Relaxed structures from a DFT study of interstitial O near the interface of amorphous HfO2 on monolayer WS2

They can include metastable forms and reference structures, such as a clean host or a free molecule. Learned potentials proposed many of the starting structures, and made any amorphous part.

A periodic cell (H8Hf46O97S32W16), relaxed in r2SCAN+rVV10:
199
Lattice="12.6808 0 0 0 10.9819 0 0 0 19.6542" pbc="T T T"
S 4.724 1.442 1.449
S 1.567 1.453 1.444
S 7.88 1.466 1.441
S 6.331 4.228 1.437
S 9.498 4.194 1.449
S 12.659 4.205 1.442
S 11.075 6.938 1.421
S 1.557 6.969 1.442
S 9.494 9.718 1.437
S 12.679 9.704 1.418
S 11.079 1.471 1.451
S 3.148 4.221 1.505
S 4.731 7 1.492
S 7.887 6.954 1.451
S 3.162 9.708 1.469
S 6.313 9.71 1.484
W 12.661 0.536 3.005
W 3.14 0.555 3.033
W 6.309 0.554 3.033
W 9.479 0.557 2.996
W 1.529 3.27 3.027
W 4.784 3.273 2.997
W 7.902 3.303 3.003
W 11.079 3.3 3.022
W 6.314 6.047 3.028
W 9.484 6.036 2.994
W 12.663 6.037 3.005
W 3.149 6.098 3.028
W 1.561 8.786 3.011
W 7.904 8.786 3.012
W 11.092 8.78 2.972
W 4.74 8.801 3.058
S 3.193 4.217 4.453
S 11.062 6.955 4.538
S 9.512 9.685 4.527
S 1.532 1.446 4.579
S 11.051 1.449 4.571
S 4.727 1.474 4.599
S 7.904 1.476 4.576
S 6.33 4.212 4.583
S 9.486 4.217 4.575
S 12.653 4.22 4.592
S 1.548 6.963 4.594
S 4.742 6.964 4.616
S 7.913 6.958 4.577
S 3.131 9.707 4.602
S 6.34 9.709 4.609
S 12.657 9.684 4.556
O 3.375 4.217 5.924
H 8.965 10.051 6.704
H 11.153 7.374 7.075
O 2.325 1.886 7.208
H 8.967 3.374 7.196
O 11.977 2.526 7.335
O 11.809 10.583 7.278
H 6.269 5.382 7.448
O 12.052 7.445 7.417
O 9.056 10.755 7.353
O 6.667 6.269 7.538
O 3.548 6.626 7.546
Hf 10.657 1.137 7.573
O 1.434 4.717 7.651
O 5.323 3.865 7.821
O 8.874 2.763 7.946
O 4.227 9.723 7.857
O 1.831 9.704 8.002
Hf 3.524 4.707 8.088
Hf 3.014 0.443 8.343
O 5.09 1.041 8.264
Hf 0.969 2.788 8.342
O 10.966 4.896 8.42
O 7.479 8.935 8.487
Hf 12.583 9.232 8.454
Hf 0.025 5.779 8.618
Hf 6.517 2.549 8.675
Hf 3.193 8.132 8.691
Hf 5.894 10.162 8.874
O 1.221 7.455 9.106
O 7.423 0.629 9.272
O 0.935 1.067 9.341
Hf 7.115 7.006 9.27
O 9.035 6.379 9.439
O 10.612 8.801 9.429
Hf 9.01 10.019 9.427
O 10.398 0.675 9.465
O 2.939 3.163 9.457
O 7.395 4.364 9.584
O 5.202 8.004 9.603
Hf 9.513 4.346 9.667
O 3.53 5.583 10.034
O 0.652 4.191 10.052
O 3.078 0.112 10.342
O 0.365 9.634 10.402
O 5.86 2.502 10.538
O 12.074 6.495 10.474
O 11.067 3.159 10.617
O 2.979 8.212 10.848
O 5.713 10.531 10.807
O 8.348 8.505 10.86
O 8.491 2.616 11.024
Hf 10.111 7.313 10.963
O 6.443 6.199 11.102
Hf 1.082 0.462 11.227
Hf 0.807 7.849 11.227
Hf 10.241 1.531 11.347
Hf 2.667 4.01 11.267
O 8.8 10.891 11.335
Hf 7.023 1.04 11.443
O 10.147 5.295 11.429
Hf 4.515 6.797 11.351
Hf 6.719 4.146 11.554
Hf 12.089 4.66 11.692
Hf 3.953 10.078 11.855
O 1.397 5.549 11.968
O 1.685 2.276 12.073
O 11.959 0.716 12.244
O 4.722 4.423 12.158
O 11.539 8.221 12.155
O 5.192 8.515 12.469
O 2.005 10.207 12.532
Hf 8.168 9.273 12.775
O 6.723 2.438 13.04
O 8.083 4.659 13.038
O 9.182 7.369 13.005
O 4.444 0.519 13.08
O 1.386 7.883 13.101
O 3.655 6.564 13.241
O 7.069 10.875 13.209
O 9.719 1.672 13.322
O 12.219 3.554 13.394
O 2.661 4.032 13.611
O 9.863 9.803 13.551
O 12.089 6.119 13.674
Hf 1.691 6.06 14.024
Hf 1.253 2.581 14.14
Hf 10.967 7.924 14.081
Hf 11.091 0.335 14.179
O 5.928 5.945 14.206
Hf 8.442 3.001 14.281
Hf 4.974 7.771 14.347
Hf 4.511 4.478 14.389
Hf 7.968 6.263 14.401
O 7.123 8.307 14.422
Hf 1.527 9.44 14.422
Hf 5.79 0.867 14.454
O 12.162 9.562 14.601
O 1.633 0.533 14.687
O 3.483 9.085 14.866
O 4.687 2.515 15.09
Hf 11.47 4.761 15.203
O 9.908 6.161 15.154
O 0.846 4.541 15.339
O 12.361 1.747 15.37
O 1.31 7.511 15.431
O 7.436 1.774 15.533
O 10.092 3.254 15.479
O 7.739 4.511 15.519
O 3.306 5.719 15.522
O 5.64 10.267 15.683
O 10.09 0.528 15.85
O 9.812 8.708 15.916
O 2.194 2.594 16.111
O 11.9 6.548 16.429
O 5.169 7.77 16.386
O 7.765 6.906 16.492
O 5.214 4.473 16.613
Hf 7.021 8.875 16.608
Hf 1.214 0.716 16.734
O 1.571 9.663 16.684
Hf 3.826 9.494 16.872
Hf 11.144 2.076 17.061
Hf 4.167 2.48 17.074
Hf 10.078 7.102 17.125
O 11.744 4.077 17.189
O 7.995 10.514 17.212
O 3.281 0.528 17.296
Hf 1.152 3.978 17.305
Hf 7.118 5.047 17.33
Hf 0.747 7.717 17.281
O 11.994 0.115 17.436
Hf 10.176 10.171 17.4
Hf 7.678 1.549 17.496
Hf 3.728 5.967 17.458
O 2.997 7.894 17.834
O 5.731 1.577 17.898
O 1.54 5.91 17.889
O 0.482 2.208 18.033
O 11.509 8.455 17.967
O 3.173 3.982 18.078
O 9.673 1.266 18.23
O 7.77 3.426 18.159
O 9.093 5.648 18.249
O 5.582 9.405 18.171
O 8.845 8.483 18.282
O 5.603 6.085 18.523
H 9.475 4.842 18.616
H 5.788 10.271 18.552
H 5.761 6.951 18.921
H 8.695 8.247 19.203

A periodic cell (H8Hf46O97S32W16), relaxed in r2SCAN+rVV10:
199
Lattice="12.6808 0 0 0 10.9819 0 0 0 19.6542" pbc="T T T"
S 1.164 1.288 1.481
S 4.33 1.295 1.48
S 7.506 1.3 1.477
S 10.684 1.304 1.512
S 2.74 4.032 1.489
S 5.915 4.038 1.474
S 9.102 4.035 1.492
S 12.265 4.034 1.478
S 1.168 6.787 1.465
S 4.324 6.794 1.49
S 7.509 6.789 1.475
S 10.682 6.781 1.465
S 2.761 9.539 1.473
S 5.919 9.537 1.504
S 12.272 9.543 1.459
S 9.094 9.558 1.507
W 2.748 0.379 3.047
W 5.918 0.384 3.05
W 4.332 3.125 3.047
W 7.502 3.131 3.04
W 2.748 5.87 3.039
W 5.921 5.872 3.036
W 9.092 5.876 3.037
W 12.27 5.871 3.035
W 1.173 8.615 3.027
W 7.499 8.612 3.046
W 10.698 8.612 3.024
W 9.084 0.396 3.058
W 12.27 0.369 3.051
W 1.162 3.119 3.052
W 10.687 3.14 3.064
W 4.335 8.619 3.053
S 1.154 1.281 4.604
S 4.333 1.292 4.61
S 7.493 1.308 4.618
S 10.672 1.297 4.619
S 2.75 4.049 4.606
S 5.916 4.047 4.605
S 9.085 4.054 4.612
S 12.275 4.059 4.616
S 1.174 6.788 4.601
S 4.338 6.781 4.606
S 7.505 6.785 4.601
S 10.679 6.786 4.591
S 2.746 9.526 4.611
S 5.923 9.532 4.623
S 9.1 9.51 4.575
S 12.277 9.511 4.587
H 8.937 10.04 6.722
H 11.328 7.559 6.961
O 2.045 2.04 7.169
O 3.392 2.63 7.15
H 8.982 3.452 7.16
O 11.888 10.707 7.22
O 11.903 2.624 7.364
O 12.198 7.62 7.375
O 9.107 10.743 7.359
Hf 10.645 1.174 7.512
H 6.299 5.471 7.49
O 6.757 6.331 7.57
O 1.517 4.73 7.673
O 3.569 6.602 7.724
O 8.903 2.853 7.923
O 5.437 3.972 7.894
O 4.329 9.941 7.872
O 1.951 9.956 8.01
O 5.3 1.163 8.312
Hf 3.572 4.619 8.265
Hf 3.226 0.786 8.377
O 11.146 5.014 8.429
Hf 0.051 9.424 8.419
O 7.598 8.968 8.526
Hf 0.725 2.975 8.561
Hf 0.177 5.967 8.598
Hf 3.283 8.309 8.616
Hf 6.701 2.665 8.69
Hf 6.034 10.238 8.874
O 1.314 7.664 9.08
O 7.573 0.687 9.3
Hf 7.244 7.027 9.297
O 10.47 0.746 9.431
O 0.889 1.194 9.38
O 9.187 6.466 9.439
O 10.75 8.876 9.449
Hf 9.133 10.056 9.445
O 2.934 3.077 9.605
O 7.549 4.493 9.624
O 5.311 8.106 9.559
Hf 9.676 4.437 9.668
O 0.694 4.408 10.025
O 3.724 5.47 10.197
O 3.182 0.274 10.334
O 0.437 9.792 10.395
O 12.257 6.625 10.509
O 6.039 2.58 10.552
O 11.254 3.209 10.572
O 3.083 8.336 10.744
O 5.819 10.619 10.8
O 8.481 8.552 10.891
O 8.655 2.698 11
Hf 10.271 7.394 10.969
O 6.494 6.256 11.133
Hf 1.195 0.574 11.228
Hf 0.908 8.052 11.216
Hf 10.383 1.595 11.324
Hf 4.602 6.984 11.273
Hf 7.182 1.09 11.438
O 10.31 5.365 11.409
O 8.953 10.944 11.357
Hf 2.973 3.983 11.479
Hf 6.88 4.202 11.602
Hf 12.256 4.744 11.731
Hf 4.07 10.224 11.863
O 1.571 5.418 12.063
O 1.812 2.325 12.151
O 11.672 8.332 12.181
O 12.083 0.787 12.251
O 4.927 4.223 12.328
O 5.234 8.62 12.486
O 2.097 10.227 12.49
Hf 8.313 9.316 12.797
O 9.337 7.415 13.025
O 4.546 0.642 13.093
O 6.93 2.451 13.055
O 8.258 4.703 13.058
O 3.81 6.554 13.141
O 1.56 7.893 13.064
O 7.16 10.887 13.182
O 9.855 1.73 13.307
O 12.332 3.591 13.423
O 9.99 9.858 13.586
O 2.847 4.025 13.729
O 12.217 6.163 13.655
Hf 1.864 6.092 14.031
Hf 11.108 7.967 14.108
Hf 11.218 0.392 14.173
Hf 1.375 2.617 14.189
O 6.079 5.97 14.209
Hf 8.592 3.039 14.312
Hf 5.072 7.761 14.334
Hf 8.108 6.309 14.418
O 7.231 8.338 14.405
Hf 1.657 9.472 14.409
Hf 5.945 0.912 14.461
Hf 4.702 4.478 14.47
O 12.3 9.618 14.597
O 1.768 0.564 14.694
O 3.609 9.113 14.859
O 4.849 2.521 15.169
Hf 11.614 4.799 15.204
O 10.042 6.181 15.169
O 12.495 1.776 15.396
O 0.996 4.59 15.357
O 1.414 7.56 15.406
O 10.236 3.288 15.504
O 7.857 4.549 15.535
O 3.509 5.868 15.491
O 7.575 1.808 15.557
O 5.764 10.33 15.684
O 10.227 0.57 15.85
O 9.969 8.728 15.908
O 2.319 2.615 16.148
O 12.036 6.588 16.415
O 5.303 7.825 16.371
O 7.903 6.953 16.495
O 5.34 4.527 16.631
Hf 7.135 8.915 16.598
O 1.696 9.694 16.674
Hf 1.33 0.741 16.75
Hf 3.954 9.532 16.863
Hf 11.27 2.118 17.08
Hf 4.289 2.48 17.13
Hf 10.217 7.125 17.138
O 11.881 4.121 17.196
O 8.129 10.546 17.193
O 3.395 0.552 17.326
Hf 1.283 4.01 17.328
Hf 0.879 7.757 17.273
Hf 7.247 5.095 17.351
Hf 10.304 10.201 17.382
O 12.116 0.148 17.456
Hf 7.793 1.578 17.527
Hf 3.863 6.019 17.469
O 3.127 7.94 17.826
O 1.682 5.953 17.871
O 5.85 1.583 17.954
O 0.6 2.241 18.05
O 11.651 8.477 17.965
O 3.309 4.03 18.078
O 9.785 1.31 18.228
O 7.859 3.46 18.171
O 5.713 9.46 18.153
O 9.217 5.671 18.253
O 9 8.521 18.271
O 5.726 6.143 18.532
H 5.904 10.333 18.529
H 9.589 4.877 18.653
H 5.893 6.967 19.005
H 8.877 8.382 19.216

A periodic cell (H8Hf46O97S32W16), relaxed in r2SCAN+rVV10:
199
Lattice="12.6808 0 0 0 10.9819 0 0 0 19.6542" pbc="T T T"
S 10.864 6.935 1.439
S 7.693 6.951 1.446
S 12.455 9.738 1.446
S 1.367 1.476 1.544
S 7.646 1.474 1.531
S 10.863 1.483 1.523
S 9.267 4.171 1.518
S 12.472 4.175 1.522
S 1.341 6.947 1.46
S 4.495 6.982 1.51
S 2.944 9.722 1.488
S 6.088 9.721 1.51
S 9.282 9.757 1.469
S 2.954 4.196 1.586
S 6.067 4.203 1.552
S 4.505 1.522 1.739
W 9.277 6.041 3.02
W 12.441 6.04 3.034
W 6.121 6.084 3.046
W 1.335 8.775 3.014
W 7.7 8.776 3.012
W 10.875 8.784 2.989
W 2.874 0.485 3.143
W 6.132 0.479 3.144
W 12.443 0.549 3.072
W 9.26 0.573 3.066
W 1.357 3.292 3.141
W 7.672 3.307 3.105
W 10.865 3.3 3.091
W 2.909 6.076 3.071
W 4.516 8.794 3.072
W 4.528 3.415 3.241
S 9.296 9.672 4.549
S 10.838 1.454 4.643
S 9.281 4.242 4.636
S 1.312 6.978 4.609
S 4.525 6.975 4.625
S 7.725 6.98 4.589
S 10.847 6.967 4.564
S 2.87 9.603 4.647
S 12.436 9.668 4.575
S 1.31 1.442 4.68
S 7.683 1.473 4.675
S 12.429 4.245 4.653
S 2.874 4.344 4.696
S 6.185 4.367 4.667
S 6.166 9.601 4.653
S 4.493 0.902 4.917
O 4.573 2.452 5.111
H 9.012 10.075 6.707
H 11.232 7.405 7.013
O 2.468 1.996 7.25
H 9.006 3.387 7.186
O 11.874 10.626 7.287
O 12.046 2.548 7.354
H 6.285 5.407 7.444
O 12.116 7.479 7.393
O 9.128 10.76 7.375
Hf 10.707 1.169 7.576
O 1.572 4.731 7.633
O 6.709 6.277 7.556
O 3.626 6.591 7.632
O 5.322 3.863 7.824
O 4.293 9.751 7.85
O 8.929 2.784 7.945
O 1.891 9.739 7.987
Hf 3.083 0.481 8.342
O 5.155 1.061 8.279
Hf 3.58 4.7 8.283
Hf 1.027 2.82 8.367
O 10.997 4.949 8.373
Hf 12.635 9.255 8.434
O 7.548 8.939 8.5
Hf 0.088 5.786 8.594
Hf 6.572 2.563 8.68
Hf 3.242 8.177 8.664
Hf 5.963 10.173 8.874
O 1.284 7.474 9.087
O 7.483 0.645 9.275
O 1.015 1.077 9.323
Hf 7.185 7.002 9.282
O 9.099 6.4 9.448
O 10.685 8.814 9.435
Hf 9.079 10.025 9.432
O 10.451 0.689 9.471
O 2.968 3.165 9.595
O 7.456 4.382 9.585
Hf 9.587 4.367 9.642
O 5.28 8.04 9.601
O 0.589 4.227 9.939
O 3.673 5.534 10.164
O 3.148 0.149 10.346
O 0.429 9.664 10.387
O 5.93 2.511 10.545
O 12.165 6.513 10.47
O 11.107 3.16 10.607
O 3.044 8.255 10.799
O 5.772 10.537 10.807
O 8.421 8.506 10.875
O 8.54 2.626 11.037
Hf 10.192 7.32 10.969
O 6.488 6.195 11.123
Hf 1.147 0.49 11.218
Hf 0.866 7.895 11.207
Hf 4.602 6.924 11.335
O 8.859 10.897 11.343
Hf 10.292 1.539 11.352
O 10.233 5.306 11.412
Hf 7.085 1.038 11.453
Hf 2.906 3.972 11.45
Hf 6.825 4.136 11.58
Hf 12.178 4.645 11.665
Hf 4.018 10.146 11.881
O 1.496 5.423 11.987
O 1.769 2.277 12.112
O 12.025 0.729 12.235
O 11.62 8.232 12.159
O 4.855 4.25 12.287
O 5.229 8.567 12.51
O 2.057 10.213 12.52
Hf 8.243 9.267 12.789
O 9.263 7.364 13.017
O 4.521 0.592 13.079
O 6.834 2.414 13.066
O 8.179 4.653 13.06
O 1.493 7.86 13.068
O 3.743 6.532 13.181
O 7.122 10.852 13.211
O 9.79 1.669 13.332
O 12.29 3.552 13.396
O 9.937 9.801 13.555
O 2.769 4.001 13.698
O 12.178 6.124 13.675
Hf 1.779 6.048 14.02
Hf 11.045 7.913 14.091
Hf 11.163 0.333 14.176
Hf 1.317 2.57 14.167
O 6.011 5.931 14.22
Hf 8.521 2.995 14.311
Hf 8.045 6.261 14.42
Hf 5.023 7.731 14.365
O 7.181 8.293 14.425
Hf 1.597 9.427 14.414
Hf 5.882 0.866 14.476
Hf 4.627 4.446 14.464
O 12.238 9.558 14.592
O 1.703 0.521 14.697
O 3.553 9.078 14.867
O 4.777 2.485 15.158
Hf 11.554 4.755 15.198
O 9.985 6.146 15.162
O 12.431 1.739 15.38
O 0.931 4.538 15.35
O 1.372 7.508 15.412
O 10.172 3.248 15.493
O 7.801 4.506 15.54
O 3.424 5.789 15.508
O 7.511 1.768 15.568
O 5.704 10.273 15.698
O 10.167 0.517 15.849
O 9.901 8.692 15.915
O 2.259 2.575 16.137
O 11.977 6.541 16.423
O 5.24 7.772 16.394
O 7.843 6.906 16.505
O 5.281 4.479 16.631
Hf 7.082 8.87 16.617
Hf 1.274 0.701 16.746
O 1.637 9.651 16.676
Hf 3.893 9.489 16.878
Hf 11.21 2.072 17.07
Hf 4.228 2.445 17.127
Hf 10.159 7.089 17.135
O 11.817 4.075 17.19
O 8.067 10.505 17.208
O 3.337 0.512 17.326
Hf 1.22 3.966 17.32
Hf 0.82 7.71 17.275
O 12.06 0.105 17.443
Hf 7.19 5.049 17.357
Hf 10.246 10.161 17.397
Hf 7.735 1.538 17.536
Hf 3.798 5.967 17.475
O 3.063 7.893 17.835
O 1.617 5.905 17.879
O 5.79 1.551 17.954
O 0.538 2.197 18.043
O 11.592 8.441 17.966
O 3.241 3.98 18.086
O 9.734 1.261 18.23
O 7.817 3.42 18.179
O 5.65 9.405 18.174
O 9.162 5.638 18.258
O 8.937 8.48 18.287
O 5.665 6.078 18.546
H 5.846 10.273 18.558
H 9.538 4.844 18.657
H 5.825 6.902 19.021
H 8.799 8.277 19.218

A periodic cell (H8Hf46O97S32W16), relaxed in r2SCAN+rVV10:
199
Lattice="12.6808 0 0 0 10.9819 0 0 0 19.6542" pbc="T T T"
S 1.368 1.476 1.502
S 4.52 1.482 1.507
S 7.688 1.476 1.481
S 10.885 1.481 1.506
S 2.945 4.218 1.53
S 6.106 4.213 1.494
S 9.3 4.197 1.493
S 12.471 4.206 1.498
S 10.885 6.945 1.456
S 1.375 6.96 1.492
S 4.51 6.982 1.521
S 7.693 6.96 1.465
S 2.959 9.724 1.495
S 6.106 9.726 1.508
S 9.297 9.734 1.475
S 12.484 9.717 1.459
W 9.279 0.566 3.043
W 7.701 3.306 3.047
W 9.287 6.048 3.024
W 12.466 6.046 3.048
W 6.119 6.055 3.047
W 1.372 8.793 3.045
W 7.7 8.792 3.03
W 10.895 8.785 3.007
W 12.465 0.545 3.055
W 2.942 0.563 3.075
W 6.112 0.565 3.066
W 1.361 3.298 3.084
W 4.535 3.305 3.08
W 10.882 3.308 3.072
W 2.948 6.052 3.081
W 4.534 8.806 3.074
S 1.341 1.456 4.627
S 4.53 1.473 4.641
S 7.699 1.481 4.621
S 10.855 1.456 4.622
S 6.133 4.236 4.619
S 9.283 4.233 4.614
S 12.458 4.234 4.636
S 1.359 6.97 4.628
S 4.549 6.971 4.63
S 7.714 6.971 4.592
S 10.862 6.966 4.579
S 2.942 9.709 4.633
S 6.136 9.709 4.63
S 9.302 9.682 4.553
S 12.463 9.682 4.589
S 2.955 4.22 4.651
H 8.953 10.078 6.709
H 11.178 7.312 7.139
O 2.429 1.852 7.232
H 8.856 3.395 7.195
O 12.078 2.513 7.343
O 4.928 3.282 7.254
H 6.503 5.682 7.268
O 11.884 10.603 7.331
O 9.131 10.761 7.364
O 3.647 6.537 7.525
O 6.92 6.519 7.509
O 12.085 7.412 7.455
Hf 10.717 1.153 7.551
O 1.591 4.678 7.642
O 4.282 9.606 7.855
O 8.808 2.796 7.959
O 5.733 4.286 8.026
O 1.885 9.618 7.981
Hf 3.594 4.673 8.206
Hf 3.031 0.324 8.319
O 5.116 0.873 8.253
Hf 1.063 2.75 8.352
O 11.063 4.862 8.399
O 7.587 8.929 8.527
Hf 12.623 9.201 8.463
Hf 6.446 2.348 8.558
Hf 0.116 5.736 8.618
Hf 3.27 8.037 8.69
Hf 5.942 10.012 8.905
O 1.31 7.401 9.107
O 7.444 0.621 9.246
O 1.011 1.028 9.33
O 10.424 0.732 9.449
O 9.258 6.467 9.395
Hf 7.288 6.938 9.372
Hf 9.079 10.037 9.424
O 3.038 3.157 9.53
O 10.706 8.861 9.471
O 5.305 7.969 9.628
Hf 9.593 4.39 9.664
O 7.537 4.662 9.691
O 0.721 4.187 10.036
O 3.603 5.602 10.061
O 3.138 0.086 10.322
O 5.947 2.551 10.433
O 0.467 9.61 10.397
O 12.158 6.494 10.465
O 11.134 3.18 10.624
O 3.058 8.21 10.848
O 5.776 10.527 10.816
O 8.428 8.497 10.877
O 8.537 2.663 10.992
Hf 10.221 7.343 10.99
Hf 1.133 0.454 11.231
Hf 0.905 7.832 11.232
Hf 10.282 1.563 11.333
Hf 2.764 4.004 11.346
O 6.521 6.267 11.257
O 8.836 10.917 11.321
Hf 7.069 1.062 11.418
O 10.225 5.318 11.443
Hf 4.592 6.813 11.399
Hf 6.812 4.184 11.554
Hf 12.161 4.662 11.694
Hf 4.01 10.098 11.862
O 1.474 5.541 11.982
O 1.753 2.272 12.084
O 12.005 0.722 12.214
O 4.787 4.42 12.161
O 11.652 8.225 12.174
O 5.23 8.543 12.498
O 2.064 10.22 12.54
Hf 8.228 9.287 12.782
O 6.785 2.452 13.008
O 9.268 7.387 13.026
O 4.504 0.561 13.059
O 8.157 4.672 13.052
O 1.485 7.884 13.108
O 7.126 10.894 13.195
O 9.773 1.692 13.309
O 3.733 6.558 13.28
O 12.29 3.56 13.396
O 9.931 9.819 13.534
O 2.735 4.03 13.632
O 12.164 6.13 13.694
Hf 1.754 6.067 14.049
Hf 11.039 7.934 14.098
Hf 11.149 0.355 14.164
Hf 1.32 2.582 14.156
O 5.995 5.963 14.246
Hf 8.5 3.012 14.286
Hf 5.849 0.875 14.448
Hf 4.583 4.501 14.431
Hf 8.038 6.277 14.411
Hf 5.046 7.796 14.376
O 7.192 8.32 14.427
Hf 1.586 9.445 14.433
O 12.225 9.588 14.595
O 1.704 0.538 14.697
O 3.535 9.084 14.887
O 4.756 2.524 15.104
Hf 11.533 4.766 15.214
O 9.976 6.166 15.168
O 0.909 4.54 15.35
O 12.424 1.751 15.367
O 1.347 7.521 15.442
O 7.487 1.785 15.527
O 10.153 3.257 15.476
O 7.803 4.522 15.529
O 3.352 5.72 15.555
O 5.695 10.261 15.657
O 10.153 0.534 15.837
O 9.902 8.709 15.909
O 2.257 2.597 16.122
O 5.228 7.781 16.413
O 11.962 6.536 16.46
O 7.834 6.923 16.5
O 5.273 4.488 16.619
Hf 7.073 8.886 16.626
Hf 1.273 0.719 16.744
O 1.623 9.667 16.696
Hf 3.876 9.498 16.89
Hf 11.203 2.079 17.06
Hf 4.227 2.477 17.087
Hf 10.141 7.106 17.139
O 11.804 4.074 17.191
O 8.059 10.526 17.185
O 3.336 0.532 17.306
Hf 1.214 3.98 17.317
Hf 7.179 5.061 17.342
Hf 0.804 7.718 17.303
O 12.049 0.122 17.436
Hf 10.238 10.178 17.389
Hf 7.734 1.559 17.495
Hf 3.784 5.969 17.492
O 3.047 7.899 17.847
O 5.789 1.562 17.901
O 1.601 5.91 17.91
O 0.539 2.21 18.035
O 11.572 8.461 17.974
O 3.236 3.979 18.088
O 9.725 1.274 18.218
O 7.812 3.432 18.162
O 5.637 9.461 18.164
O 9.146 5.655 18.258
O 8.909 8.503 18.279
O 5.659 6.072 18.547
H 5.825 10.344 18.52
H 9.521 4.862 18.66
H 5.823 6.874 19.057
H 8.772 8.309 19.211

A periodic cell (H8Hf46O97S32W16), relaxed in r2SCAN+rVV10:
199
Lattice="12.6808 0 0 0 10.9819 0 0 0 19.6542" pbc="T T T"
S 1.209 7.317 1.433
S 10.712 7.276 1.429
S 9.123 10.067 1.413
S 12.319 10.091 1.39
S 1.249 1.846 1.497
S 7.535 1.817 1.471
S 10.734 1.833 1.464
S 9.126 4.541 1.487
S 12.304 4.558 1.465
S 4.38 7.303 1.51
S 7.512 7.264 1.476
S 2.832 10.106 1.477
S 5.953 10.068 1.488
S 4.394 1.873 1.57
S 5.927 4.515 1.58
S 2.854 4.539 1.704
W 10.735 9.139 2.944
W 9.139 0.897 3.002
W 12.32 0.906 3.012
W 10.71 3.65 3.043
W 9.13 6.385 3.022
W 12.301 6.404 3.011
W 7.549 9.122 2.998
W 1.201 9.172 2.974
W 2.805 0.926 3.096
W 5.988 0.878 3.072
W 7.582 3.632 3.069
W 1.133 3.651 3.098
W 5.956 6.379 3.096
W 2.758 6.483 3.08
W 4.389 9.139 3.055
W 4.461 3.604 3.265
S 10.713 7.339 4.545
S 9.159 10.019 4.499
S 12.297 10.044 4.52
S 1.182 1.811 4.628
S 7.591 1.785 4.621
S 10.711 1.779 4.592
S 9.157 4.575 4.618
S 12.214 4.591 4.626
S 4.373 7.325 4.646
S 7.572 7.324 4.601
S 1.151 7.421 4.587
S 2.776 10.045 4.603
S 6 10.015 4.613
S 4.445 1.693 4.69
S 6.113 4.572 4.679
S 2.279 4.893 4.848
O 3.617 4.131 5.182
H 9.006 9.987 6.722
H 11.283 7.235 7.059
O 2.489 1.785 7.223
H 9.063 3.263 7.206
O 11.942 10.493 7.343
O 12.118 2.42 7.371
H 6.387 5.267 7.433
O 12.172 7.307 7.43
O 9.197 10.643 7.397
Hf 10.776 1.048 7.599
O 6.772 6.152 7.559
O 3.678 6.456 7.558
O 1.638 4.565 7.661
O 5.416 3.701 7.77
O 4.351 9.58 7.857
O 8.994 2.659 7.964
O 1.953 9.552 8.011
Hf 3.673 4.567 8.199
Hf 3.131 0.294 8.336
O 5.203 0.906 8.275
Hf 1.117 2.653 8.367
O 11.086 4.782 8.428
O 7.6 8.821 8.5
Hf 0.016 9.097 8.466
Hf 0.165 5.633 8.618
Hf 6.629 2.419 8.684
Hf 3.32 7.988 8.688
Hf 6.009 10.037 8.886
O 1.358 7.301 9.112
O 7.533 0.519 9.283
O 1.081 0.926 9.341
Hf 7.236 6.888 9.284
O 9.154 6.265 9.449
O 10.733 8.691 9.447
Hf 9.131 9.909 9.444
O 10.503 0.58 9.486
O 3.071 3.028 9.53
O 7.497 4.25 9.585
O 5.325 7.881 9.615
Hf 9.629 4.237 9.669
O 0.759 4.075 10.038
O 3.686 5.447 10.069
O 3.207 10.96 10.34
O 0.498 9.501 10.411
O 5.971 2.389 10.546
O 12.196 6.374 10.464
O 11.179 3.047 10.625
O 3.103 8.084 10.849
O 5.841 10.404 10.821
O 8.469 8.392 10.873
O 8.597 2.513 11.039
Hf 10.234 7.2 10.974
O 6.566 6.085 11.123
Hf 1.2 0.337 11.237
Hf 0.936 7.713 11.232
Hf 2.82 3.881 11.341
Hf 10.348 1.428 11.366
O 10.268 5.183 11.439
Hf 4.647 6.701 11.38
O 8.909 10.785 11.35
Hf 7.13 0.926 11.461
Hf 6.844 4.029 11.57
Hf 12.209 4.541 11.691
Hf 4.075 9.975 11.87
O 1.525 5.422 11.977
O 1.806 2.157 12.091
O 12.074 0.603 12.244
O 4.847 4.293 12.194
O 11.666 8.094 12.161
O 5.309 8.408 12.485
O 2.132 10.102 12.545
Hf 8.286 9.163 12.788
O 9.301 7.26 13.018
O 4.579 0.431 13.072
O 6.845 2.328 13.056
O 8.199 4.553 13.06
O 1.514 7.772 13.106
O 7.188 10.766 13.231
O 9.835 1.569 13.339
O 3.777 6.45 13.261
O 12.341 3.447 13.399
O 2.784 3.915 13.638
O 9.986 9.692 13.553
O 12.215 6.014 13.689
Hf 1.808 5.954 14.044
Hf 11.086 7.815 14.091
Hf 11.207 0.227 14.188
Hf 1.366 2.469 14.159
O 6.045 5.84 14.23
Hf 8.556 2.9 14.307
Hf 4.632 4.375 14.436
Hf 8.086 6.161 14.422
Hf 5.092 7.666 14.37
O 7.237 8.201 14.433
Hf 1.645 9.329 14.435
Hf 5.908 0.768 14.472
O 12.281 9.455 14.602
O 1.749 0.425 14.699
O 3.603 8.986 14.876
O 4.808 2.41 15.126
Hf 11.588 4.661 15.216
O 10.027 6.062 15.168
O 12.473 1.641 15.374
O 0.962 4.433 15.353
O 1.426 7.407 15.443
O 10.209 3.155 15.49
O 7.85 4.414 15.546
O 7.546 1.676 15.558
O 3.415 5.613 15.55
O 5.753 10.17 15.7
O 10.202 0.422 15.853
O 9.935 8.61 15.928
O 2.307 2.487 16.129
O 12.021 6.442 16.441
O 5.285 7.674 16.397
O 7.883 6.817 16.512
O 5.321 4.381 16.644
Hf 7.133 8.78 16.627
Hf 1.326 0.609 16.746
O 1.686 9.558 16.691
Hf 3.942 9.389 16.888
Hf 11.256 1.975 17.067
Hf 4.275 2.368 17.112
Hf 10.205 7.008 17.14
O 11.857 3.975 17.199
O 8.107 10.418 17.225
O 3.391 0.421 17.314
Hf 1.265 3.873 17.323
Hf 0.867 7.614 17.302
O 12.105 0.014 17.438
Hf 7.221 4.965 17.356
Hf 10.288 10.074 17.41
Hf 7.779 1.455 17.525
Hf 3.832 5.857 17.499
O 3.106 7.792 17.842
O 5.836 1.467 17.934
O 1.652 5.804 17.915
O 0.585 2.102 18.035
O 11.643 8.356 17.974
O 3.279 3.87 18.11
O 9.779 1.173 18.229
O 7.859 3.338 18.178
O 9.212 5.547 18.239
O 5.704 9.285 18.188
O 8.994 8.397 18.311
H 9.593 4.743 18.61
O 5.694 6.008 18.56
H 5.907 10.136 18.604
H 5.846 6.851 19.006
H 8.844 8.178 19.236
